Calculated properties

In-Ga-Zn oxide (amorphous, 10:1:1 metal atomic ratio), O atom (bonded to 3 In and 1 Zn; 3.47 Å from the defect) at an O vacancy (charge 0; the missing O was bonded to 3 In and 1 Zn; nearest metals In at 2.1 Å, In at 2.1 Å, Zn at 2.6 Å, In at 2.9 Å and Zn at 3.7 Å) by LAK on r2SCAN geometries (remark: such values missed their lab check; a learned potential made the glass) => C_Q(¹⁷O) 1.81 MHz